DFT results

At the AM05 level, ordered Hf0.5Ti0.5N (P-3m1) shows a volume of 10.3 Å³ per atom.